HF attack on a Si(OSiH$_{3}$)$_{3}$-OSiH$_{3}$ cluster representing SiO$_{2}$ with Si–O bond rupture in aqueous medium, 3 additional explicit water molecules, 1 M etchant, associative mechanism / ωB97M-V/C-PCM//B3LYP-D4 (remark: this method missed its lab check) / ΔG of the reactant complex vs. separated reactants (25 °C): 38.6 kJ mol⁻¹ / activation free energy ΔG‡ from the isolated reactants to TS1 at 25 °C (H transfer with formation of the Si-F bond): 77.7 kJ mol⁻¹ / G(first intermediate, adduct) − G(separated reactants) at 25 °C: 75.3 kJ mol⁻¹ / ΔG of the second intermediate vs. separated reactants (adduct, 25 °C): 54.9 kJ mol⁻¹ / ΔG$_{PC}$ relative to isolated reactants (T = 25 °C): 36.8 kJ mol⁻¹
clean Cu(111), inhibitor layer of FC6H4NH2 (bound by FC6H4NH2 → C6H5NF* + ½ H2), surface cell area 1.48 nm² / RPBE//r²SCAN+rVV10 (remark: r2SCAN+rVV10 missed its lab check on layers' densities and losses) / differential adsorption reaction energy per molecule, 4 → 4.7 molecules/nm² (negative = exothermic): 2.28 eV
CuAu-I ordered InGaAs2 [P-4m2], vacancy of Ga, net spin 0 μB at charge -1 and 1 μB at charge -2 / r2SCAN meta-GGA (remark: the spin is unsure; may be a broken-symmetry spin state; depends on the cell's size; such values missed their lab check) / effective phonon frequency ħΩ for charge state -1 in the -1/-2 configuration coordinate diagram: 8 meV / E(q = -2, R$_{eq}$ of q = -1) − E(q = -2, R$_{eq}$ of q = -2): 0.05 eV / S (q = -2, from the q = -1 geometry): 4.5 / effective phonon frequency ħΩ for charge state -2 in the -1/-2 configuration coordinate diagram: 8 meV
gas-phase dissociation Zn(OiPr)2⁻ → Zn(OiPr) + OiPr⁻ / ωB97M-V//ωB97X-D3(BJ) (remark: not checked against measurements) / energy change on dissociation at 0 K: 2.34 eV
α-cristobalite SiO$_{2}$(101) with a single-silanol density of 4.9 nm⁻², band of the C-C stretch of CH bonded to two C and Hf (mixed with the bend of CH bonded to two C and Hf; the 2nd highest in wavenumber of 3 such; 6 modes per cell) at the reacting site after the step O-H* + Hf(MeCp)2Me(OMe) → O-Hf(MeCp)2(OMe)* + CH4, 1.6 nm² surface cell / r²SCAN+rVV10 (remark: such values missed their lab check in r2SCAN+rVV10; the product may have lower forms) / lowest harmonic frequency in the band: 1375 cm^-1 / highest harmonic frequency in the band: 1441 cm^-1
gas-phase dissociative ionization e⁻ + MoCl(NMe2) → MoCl⁺ + NMe2 + 2 e⁻ / r²SCAN-D4//ωB97X-D3(BJ) (remark: not checked against measurements) / reaction threshold energy from thermochemistry at 0 K: 11.21 eV
C$_{2}$H$_{5}$(a) → CH$_{3}$CH(a) + H(a) on the Al-terminated (001) face of θ-CuAl$_{2}$ / rev-vdW-DF2 (remark: not checked against measurements) / energy of reaction with all species adsorbed separately: 0.09 eV
InGaZnO$_{4}$ (amorphous, quench rate = 270 K/ps), O atom (bonded to 2 In, 1 Ga and 1 Zn at 1.97 to 2.36 Å), defect-free quenched configuration #7 / HSE06 on r²SCAN geometries (remark: such values missed their lab check; a learned potential made the glass) / C_Q(¹⁷O): -1.83 MHz
reaction Rh(C2H4)2Cp(g) + 1/4 CH3OH(g) → Rh(s) + 2 C2H4(g) + 5/2 C2H2(g) + 1/4 CO(g) + 1/2 H2(g) / CCSD(T) with measured sublimation enthalpies / reaction enthalpy at 298 K: 4.99 eV
C54 TiSi$_{2}$, interstitial helium (He$_{i}$) diffusion, path: the lowest for long-range travel / DFT (PBEsol) (remark: a rival form or path lies close; not checked against measurements) / diffusion barrier at -1.5% volume change under isotropic (hydrostatic) strain: 0.328 eV / diffusion barrier at +1.5% volume change under isotropic (hydrostatic) strain: 0.303 eV / migration energy at -2% biaxial strain in the (001) plane: 0.319 eV / migration energy at +2% biaxial strain in the (001) plane: 0.268 eV / E$_{m}$ under [100] uniaxial stress at -1% strain: 0.344 eV / E$_{m}$ under [100] uniaxial stress at +1% strain: 0.288 eV
beta-Si3N4 [P63/m], Se on N's site, on the N site with 3 Si neighbours at a mean 1.74 Å, net spin 1 μB at charge -2 and 0 μB at charge -3 / r2SCAN meta-GGA (remark: it has rearranged away from the named sites; one charge is never the lowest (negative U); such energies were too low in their lab check) / E$_{em}$^vert (e⁻ capture, initial q = -2): 0.11 eV / E$_{abs}$ for electron photoemission to the conduction band from q = -3 (vertical): 2.46 eV / vertical optical emission energy, defect to valence band, charge -3 before capture: 2.52 eV / vertical photoionization energy for hole emission from charge state -2: 4.88 eV
Si–N bond cleavage in the silicon nitride cluster model Si(NHSiH$_{3}$)$_{3}$-NH$_{2}$ by HF with acetic acid in aqueous solution, reactants plus 3 explicit H2O, preformed etchant complex conc. 1 M, associative mechanism / LC-ωPBE-D3(BJ)/SMD//B3LYP-D4 (remark: this method missed its lab check; ωB97M-V's Si-N barriers are far below those from measured etch rates) / Gibbs free energy of activation ΔG‡ at 25 °C for the greatest climb from the reactants or any previously reached minimum: 29.0 kJ mol⁻¹ / log10 of the pseudo-first-order Eyring rate constant per bond in s⁻¹ at 25 °C and 1 mol/L preassociated etchant: 7.7
N/W(110), N coverage 1.8 atoms/nm², lowest-energy site / RPBE on rescaled rev-vdW-DF2 geometries (remark: the same calculation in rev-vdW-DF2 missed its lab check on pure metals) / adsorption energy of N relative to gas-phase NH$_{3}$ − 3/2 H$_{2}$ (negative = exothermic): -0.75 eV
reaction Ru(C6H6)(chd)* → Ru(chd)* + C6H6* on Ru(0001) precovered with 3.8 NH per nm², 1.59 nm² cell, chd: 1,3-cyclohexadiene / r²SCAN+rVV10//rev-vdW-DF2 (remark: the same calculation in rev-vdW-DF2 missed its lab check on clean surfaces' barriers; the path may rise further; any barrier to entering the layer is left out; only an estimate, as no saddle converged) / transition-state energy referenced to the vapor-phase reactant: -0.47 eV
gaseous Mo(CO), name: carbonylmolybdenum / ωB97X-D3(BJ) / zero-point energy: 0.197 eV
the reaction SiCl3I* → SiCl3* + I* on Si-terminated tetragonal MoSi2(112) / r²SCAN+rVV10//rev-vdW-DF2 (remark: the same calculation in rev-vdW-DF2 missed its lab check) / activation barrier relative to the adsorbed reactant: 0.50 eV / transition-state energy referenced to the vapor-phase reactant: -0.04 eV
fluorinated monoclinic HfO2(-111), with 18.3 F per nm², surface F atom (bonded to Hf; 0.5 Å below the adsorbate-free surface's top heavy atom; one of 2 alike) beside intact adsorbed pyridine, coverage 0.76 per nm² / r²SCAN+rVV10 (remark: the surface is metastable, as it has a lower form; a bond of the surface opens) / fluorine–hafnium bond length: 1.91 Å
fluorinated α-Al$_{2}$O$_{3}$(0001) with 15.3 F/nm², reaction Al* + 3 F* + Hacac(g) → Al vacancy + AlF2(acac)(g) + HF(g) at a top Al atom (originally bonded to 3 O and 3 F), 1.37 nm² supercell / RPBE//r²SCAN+rVV10 (remark: r2SCAN+rVV10 missed its lab check on which materials etch) / overall reaction energy per removed atom: 1.56 eV
8-formula-unit SrTiO$_{3}$ perovskite supercell with 2 La substituted for Sr and 2 Ga for Ti, one quasi-random cell, stress-free, space group Amm2, pseudocubic axes a ≤ b ≤ c / PBEsol on r²SCAN+rVV10 geometries (remark: this method missed its lab check; its symmetry isn't settled) / clamped-ion permittivity ε$_{∞}$,a: 5.83 / high-frequency dielectric constant along b: 5.80 / ε$_{∞}$ (E ∥ c): 5.80
an isolated pair of neutral C and Ni atoms, lowest electronic state found, head-on collision, by centre-of-mass energy / scalar-relativistic MP2 (remark: not checked against measurements; far from CCSD(T), as second order isn't enough) / minimum internuclear distance at a collision energy of 1 eV: 1.148 Å / minimum internuclear distance at a collision energy of 3 eV: 1.115 Å / minimum internuclear distance at a collision energy of 10 eV: 1.027 Å
gas-phase ion-pair process e⁻ + GeH$_{2}$(NH$_{2}$)$_{2}$ → GeH$_{2}$(NH$_{2}$)⁺ + NH$_{2}$⁻ + e⁻ / B2GP-PLYP-D3(BJ)//ωB97X-D3(BJ) (remark: not checked against measurements) / reaction threshold energy from thermochemistry at 0 K: 9.72 eV
4H-SiC, barium incorporated on the silicon sublattice, 4H phase, silicon k position, q = -2, orientation-averaged, no scattering by free electrons or holes / r²SCAN + T-matrix and Boltzmann transport (remark: this method missed its lab check on dopants that give free carriers; the defect's scattering is probably a little low; rough, as it's largely extrapolated to long waves) / lattice part of the thermal conductivity at 300 K with 1 × 10²¹ defects per cm³: 36.8 W m⁻¹ K⁻¹
gaseous MoOCl(OiPr)⁻, doublet, anion of: chloro(isopropoxo)oxomolybdenum / r²SCAN-D4//ωB97X-D3(BJ) / electronic spin-state splitting E$_{quartet}$ − E$_{doublet}$: 0.15 eV
Ta$_{2}$Si [I4/mcm, No. 140], atomic site-swapping disorder, long-range order parameter S = 0.74, with 1 fully ordered and 0 fully disordered / LDA on PBEsol geometries / density of states at the Fermi level: 0.61 states/(eV atom) / ΔE per atom with respect to the ideal crystal: 0.244 eV/atom
gaseous Ir(OH)2⁻, triplet, anion of: dihydroxoiridium / r²SCAN-D4//ωB97X-D3(BJ) (remark: the singlet is spin-contaminated, so the true gap is probably about twice this) / singlet–triplet splitting ΔE$_{ST}$ (singlet minus triplet, no ZPE): 0.23 eV
amorphous indium-zinc oxide (1:1 In:Zn), O atom (of a hydroxyl; neighbours In at 2.12 Å (which has 5 O), In at 2.18 Å (5 O); H at 0.978 Å; 0.98 Å from the defect) at an O vacancy holding two H (charge +2; as one H on metal and a hydroxyl; the missing O was bonded to 3 In and 1 Zn; nearest metals Zn at 1.9 Å, In at 2.2 Å, In at 2.2 Å, In at 2.7 Å and Zn at 3.3 Å) / HSE06 ΔSCF on r²SCAN geometries (remark: a learned potential made the glass; the structure isn't a minimum in HSE06; without the cell's charged background, about 0.2 eV higher per unit of positive charge) / O 1s XPS binding energy shift vs. the mean over O atoms in the defect-free film: 1.35 eV
AlMe2Cl adsorbed on bare α-MoO3(010), 0.77 intact molecules per nm² / RPBE-D3//r²SCAN+rVV10 (remark: not checked against measurements; the gap nearly closes, so it's sensitive to the cell and method; counts from the monomer, though the vapour can be largely dimers; at best metastable, as a reacted form is lower in r2SCAN+rVV10) / adsorption energy, defined as E(adsorbate/surface) − E(surface) − E(free adsorbate): -0.70 eV
Ti substituting for Si at the coincidence interface of C54 TiSi2(001) with Ti-terminated TiN(111), one antisite defect in every 1.38 nm², 7:19 surface cells coincident, 4.2° twist, TiN lattice strained by -3.1% and -3.6%, axes ordered from a (shortest) to c (longest) / r2SCAN meta-GGA (remark: this method missed its lab check; an idealized interface, with no sites tried inside the TiN; a lower, rearranged form isn't counted; may not be fully relaxed; the host has moments that may be an artifact; the interface was relaxed in a higher electronic state; the conductor would break within itself first) / change in work of separation per antisite atom from the Rice–Wang model, antisite on the TiSi$_{2}$ fracture surface, negative for embrittlement: -0.86 eV / ΔW$_{sep}$ per area (antisite on the TiSi$_{2}$ fracture surface): -0.10 J m⁻²
GaN, indium incorporated on the gallium sublattice, neutral defects, 1 × 10²⁰ cm⁻³, directionally averaged / HSE06 (partly with r²SCAN force constants) + T-matrix and Boltzmann transport (remark: the same calculation in r2SCAN missed its lab check) / κ$_{L}$ at 200 K: 227 W m⁻¹ K⁻¹ / κ$_{L}$ at 400 K: 115 W m⁻¹ K⁻¹ / κ$_{L}$ at 600 K: 79.2 W m⁻¹ K⁻¹
C–S pair (neutral atoms, isolated), lowest-energy state found, with respect to the isolated atoms / scalar-relativistic ωB97M-V (remark: not checked against measurements) / interatomic potential energy U(r) at r = 0.35 Å: 703.1 eV / interatomic potential energy U(r) at r = 0.4 Å: 499.1 eV / interatomic potential energy U(r) at r = 0.45 Å: 364.1 eV / interatomic potential energy U(r) at r = 0.5 Å: 272.8 eV / interatomic potential energy U(r) at r = 0.6 Å: 164.6 eV / interatomic potential energy U(r) at r = 0.7 Å: 105.8 eV
clean RuAl(110), C atom (bonded to H, 2 C and Zr; one of 5 alike) of intact adsorbed ZrCp(NMe2)3, adsorbed at a surface density of 1.00 × 10¹⁴ per cm² / RPBE ΔSCF on r²SCAN+rVV10 geometries (remark: its lab check passed, but had no case like this; the hole is probably overscreened in this small cell; a charge-transfer final state, so the main line may lie higher) / binding energy E$_{b}$ of the carbon 1s level with respect to the Fermi energy after calibration to one experimental line: 284.89 eV
the gas-phase dissociative electron attachment e⁻ + Nb(OMe)3 → Nb(OMe)2 + OCH3⁻ / r²SCAN-D4//ωB97X-D3(BJ) (remark: not checked against measurements) / reaction threshold energy from thermochemistry at 0 K: 2.37 eV